[DFT (r2SCAN)] BeGa₂S₄ (#82): volume = 19.2 Å^3/atom
[r2SCAN+rVV10] CuAuIn₂Te₄ (#111): volume = 31.6 Å^3/atom
[an independent-particle absorption spectrum (r2SCAN+rVV10, shifted to HSE06's gap)] TlCa₂TaO₆ (#14), gap: HSE06, wavelength: 589, thickness: 500: Abbe number = 24.4
[DFT-PBE] Li2Ca4Te5 (Imm2): density = 4.10 g cm⁻³, cohesive energy per atom = 3.52 eV/atom
[hybrid DFT (HSE06)] Ag₂PdBr₆ (#163): computed bandgap = 0.73 eV
[DFT (r2SCAN)] Ag₃Co₄O₈ (#166): max. atomic moment = 0.31 μB, magnetic polarization J = 0.00 T, magnitude of the spin polarisation of the Fermi-level density of states = 0.0 %, energy of the lowest non-ferromagnetic order relative to the ferromagnetic state = -4 meV per magnetic atom
[DFT (r2SCAN)] SrYbGa₄H₄ (#164): magnetization M = 0.00 Bohr magnetons per atom
[DFT (r2SCAN)] SrLa₂Se₄ (#122): volume = 27.5 Å^3/atom
[hybrid DFT (HSE06)] RbNa₂BO₃ (#59): computed bandgap = 4.45 eV
[DFT-PBE] wolframite-type GaTaO₄ (#13): G-modulus = 83 GPa, Young's modulus E = 218 GPa
[PBE+U] FeVF₈ (#4): max. atomic moment = 4.00 μB, magnetic polarization J = 0.00 T, energy of the lowest non-ferromagnetic order relative to the ferromagnetic state = -111 meV per magnetic atom
[DFT (r2SCAN)] LiSr₂Ir₃ (#166), no spin: density = 10.89 g cm⁻³, cohesive energy per atom = 4.69 eV/atom, electronic DOS g(E_F) = 1.15 per eV per atom
[r2SCAN+U, with Eu²⁺ and U = 5 eV] matlockite-type EuIF: r2SCAN+U band gap including 4f electrons = 3.64 eV
[hybrid DFT (HSE06)] K₄AsI (#141): computed bandgap = 0.77 eV
[DFT-PBE] UMoB₄ (#65): ΔH_f = -0.54 eV/atom
[DFT (r2SCAN)] HfMnB₄ (#55): density = 8.74 g cm⁻³, E_compound − E_competing phases = 32 meV atom⁻¹, cohesive energy per atom = 6.40 eV/atom, electronic DOS g(E_F) = 0.23 per eV per atom
[DFT (r2SCAN)] cubic Laves phase LuAl₂ (#227): compression modulus = 91 GPa
[r2SCAN+rVV10] CsCuSnAs₂ (#119): ΔH_f = -0.29 eV/atom
[DFT-PBE] HoWB₄ (#65) (remark: 4f moments left out): magnetization M = 0.00 Bohr magnetons per atom
[DFT (r2SCAN)] Cs2BiF5 (I4mm): magnetization M = 0.00 Bohr magnetons per atom
[DFT (r2SCAN)] Fe₁₇Al₁₂Si₁₁ (#123): volume = 11.1 Å^3/atom
[r2SCAN+U] Cs₃NiO₂(O₂)₂ (#2) (remark: the magnetic order is undecided): max. atomic moment = 0.81 μB, magnetic polarization J = 0.00 T, energy of the lowest non-ferromagnetic order relative to the ferromagnetic state = 0.0 meV per magnetic atom
[hybrid DFT (HSE06)] Li2HfI6 (P312): computed bandgap = 2.80 eV
[DFT (r2SCAN)] Os₂FeSn (#225): magnetization M = 1.08 Bohr magnetons per atom
[r2SCAN+rVV10] Ba4Cr2S4I5 (I4/m): ΔH_f = -1.78 eV/atom
[r2SCAN+rVV10] NiMnO3 (P21/m): volume = 10.2 Å^3/atom
[DFT (r2SCAN)] TmMgPd₂H₃ (#166) (remark: 4f moments left out): magnetization M = 0.00 Bohr magnetons per atom
[r2SCAN+rVV10] Cs₂Bi₄S₇ (#12): density = 5.69 g cm⁻³, E_compound − E_competing phases = -1 meV atom⁻¹, cohesive energy per atom = 3.33 eV/atom
[r2SCAN+rVV10] Rb₂Hg₃Se₄ (#72): density = 6.64 g cm⁻³, E_compound − E_competing phases = -61 meV atom⁻¹, cohesive energy per atom = 2.35 eV/atom
[DFT (r2SCAN)] defect chalcopyrite ZnGa₂S₄: electron band mass = 0.26 m_0
[the learned potential PET-MAD, at its own relaxed structure and not DFT's] MoOsSi3 (I4mm): MLFF-relaxed volume = 13.13 Å^3/atom, ML-potential formation energy at its own relaxed geometry = -0.317 eV/atom, energy above the convex hull after relaxation with a machine-learned potential alone = 139 meV atom⁻¹
[hybrid DFT (HSE06)] CH₃PBr₂ (#8): computed bandgap = 3.67 eV